compound; case; theory; remark; result
Al2O3/Al0.25Ga0.75N(0001) stack; "O atom (bonded to 2 Al at 1.82 to 1.86 Å and 1 Ga at 2.06 Å; 2.8 Å from the defect's centre; 0.8 Å into the amorphous Al2O3 from the interface at the Ga face (0001) of Al0.25Ga0.75N) at an N vacancy with added F (charge 0; 0.6 Å into the Al0.25Ga0.75N from the interface at the Ga face (0001) of Al0.25Ga0.75N) in a stack"; PBEsol ΔSCF on HSE06 geometries; "atoms' shifts narrowly missed their lab check; one small model of the interface; the glass has partly ordered"; "core-level O 1s binding-energy shift (relative to the same atom without the defect) -0.38 eV; initial-state part of the O 1s shift (relative to the same atom without the defect) -0.14 eV; final-state (screening) part of the O 1s shift (relative to the same atom without the defect) -0.24 eV"
HfO2/SiO2 on Si0.75Ge0.25(001) strained to Si; "O atom (bonded to 2 Si at 1.67 Å with an angle of 158°; 1.3 Å from the defect's centre; 0.4 Å into the Si0.75Ge0.25 from the Si0.75Ge0.25/SiO2 interface at the channel's upper face) at a Si vacancy (charge -1; spin moment 1 μB; 1.7 Å into the Si0.75Ge0.25 from the Si0.75Ge0.25/SiO2 interface at the channel's upper face) in a stack"; PBEsol ΔSCF on HSE06 geometries; "atoms' shifts narrowly missed their lab check; one small model of the interface; the alloy is an ordered stand-in; the mean of any spin-split line; atoms move off their sites"; core-level O 1s binding-energy shift (relative to the same atom without the defect) -0.41 eV
m-phase HfO2(001) contacted on both sides by Ti3AlC(001); "O atom (bonded to 3 Hf at 2.01 to 2.12 Å; 2.6 Å from the defect's centre; 3.5 Å into the monoclinic HfO2(001) from the electrode's outer plane) at interstitial O (1.9 Å into the monoclinic HfO2(001) from the electrode's outer plane) in a stack"; PBEsol ΔSCF on r2SCAN geometries; "atoms' shifts narrowly missed their lab check; one small model of the interface; the stack's own moments are left out"; "core-level O 1s binding-energy shift (relative to the same atom without the defect) -0.04 eV; initial-state part of the O 1s shift (relative to the same atom without the defect) -0.18 eV; final-state (screening) part of the O 1s shift (relative to the same atom without the defect) 0.14 eV"
hydroxylated monoclinic HfO2(-111), with 2.3 terminal OH and 2.3 bridging OH per nm²; O atom (bonded to C and Ti) of intact adsorbed Ti(OMe)4, coverage 0.76 per nm²; PBEsol ΔSCF on r2SCAN+rVV10 geometries; "not checked against measurements; a bond of the surface opens"; core-level O 1s binding-energy shift (relative to O bonded to C and Ti in gaseous Ti(OMe)4) 0.59 eV
a-Al2O3/a-InGaZnO4 stack; "O atom (bonded to 1 Zn at 1.99 Å and 3 In at 2.15 to 2.22 Å; 3.2 Å from the defect's centre; 3.0 Å into the amorphous InGaZnO4 from the interface) at an O vacancy with added N (charge +1; 0.1 Å into the amorphous InGaZnO4 from the interface) in a stack"; PBEsol ΔSCF on HSE06 geometries; "atoms' shifts narrowly missed their lab check; one small model of the interface; includes a wider rearrangement of the stack"; "core-level O 1s binding-energy shift (relative to the same atom without the defect) 0.11 eV; initial-state part of the O 1s shift (relative to the same atom without the defect) 0.21 eV; final-state (screening) part of the O 1s shift (relative to the same atom without the defect) -0.10 eV"
nitrided SiO2 layer on the basal faces of 4H-SiC; "O atom (bonded to 2 Si at 1.59 to 1.61 Å with an angle of 138°; 4.2 Å from the defect's centre; 3.0 Å into the amorphous SiO2 from the interface at the Si face (0001) of 4H-SiC) at interstitial H (charge +1; 1.4 Å into the amorphous SiO2 from the interface at the Si face (0001) of 4H-SiC) in a stack"; PBEsol ΔSCF on HSE06 geometries; "atoms' shifts narrowly missed their lab check; one small model of the interface"; "core-level O 1s binding-energy shift (relative to the same atom without the defect) 0.37 eV; initial-state part of the O 1s shift (relative to the same atom without the defect) 0.42 eV; final-state (screening) part of the O 1s shift (relative to the same atom without the defect) -0.05 eV"
Ga-Zn-O in the amorphous phase (Ga:Zn at. ratio 1:2); "O atom (neighbours Ga at 1.87 Å (which has 4 O), Zn at 1.97 Å (4 O), Zn at 2.03 Å (4 O), Zn at 2.43 Å (5 O); 2.29 Å from the defect) at an O vacancy (charge +2; the missing O was bonded to 1 Ga and 2 Zn; nearest metals Zn at 2.0 Å, Ga at 2.0 Å, Zn at 2.2 Å, Ga at 3.2 Å and Zn at 3.2 Å)"; LAK ΔSCF on r2SCAN geometries; "not checked against measurements; a learned potential made the glass; includes a lasting rearrangement of the glass; without the cell's charged background, about 0.2 eV higher per unit of positive charge"; core-level O 1s binding-energy shift (relative to its element's mean in the defect-free film) 0.15 eV
monoclinic-phase (001) HfO2 on top of a-SiO2; "O atom (bonded to 4 Hf at 2.07 to 2.35 Å; 2.6 Å from the defect's centre; 2.4 Å into the monoclinic HfO2 from the interface) at an O vacancy (charge +2; 3.5 Å into the monoclinic HfO2 from the interface) in a stack"; r2SCAN ΔSCF on HSE06 geometries; "atoms' shifts narrowly missed their lab check; one small model of the interface; atoms move off their sites; the defect has rebonded away from its first site"; core-level O 1s binding-energy shift (relative to the mean line inside the monoclinic HfO2 without the defect) 1.19 eV